First-principles data

Task: estimate the RPBE//rev-vdW-DF2 result for the surface reaction MoCl<sub>4</sub>(ads) + B(ads) → MoCl<sub>3</sub>(ads) + BCl(ads) on Mo(110) (remark: this method puts whole depositions too far uphill).
Answer: energy change of the surface reaction, each species adsorbed on its own 0.46 eV

Task: estimate the ωB97X-D3(BJ) result for gaseous GeMe2Cl2 (name: dichlorodimethylgermane).
Answer: zero point energy (ZPE) 2.095 eV

Task: estimate the RPBE ΔSCF on r²SCAN+rVV10 geometries result for a surface Ru atom (bonded to 9 Ru, and to O of the adsorbate; level with the adsorbate-free surface's top heavy atom) beside reacted MoOCl4 (split into ClMoO (on Ru) and 3 × Cl (on Ru)) on bare Ru(0001) (coverage 0.99 per nm²) (remark: its lab check passed, but had no case like this; other products may be lower).
Answer: E<sub>B</sub>(Ru 3d5/2) (E<sub>F</sub> = 0, calibrated to one experimental line) 279.94 eV and ΔBE(Ru 3d5/2) vs. the substrate peak -0.06 eV

Task: estimate the ωB97M-V/SMD//B3LYP-D4 with 12 explicit outer waters plus a DLPNO-CCSD(T) correction found without them result for the formation of [Nb(SO4)(OH)3(H2O)2] from [NbO(OH)3(H2O)2], HSO4⁻ and H⁺ in aqueous solution with release of H2O (ligand, in any protonation state: sulfate) (remark: not checked against measurements, and ωB97M-V/SMD's mean absolute error on binding constants is 1.8 log units).
Answer: common logarithm of the reaction equilibrium constant at 25 °C 0.7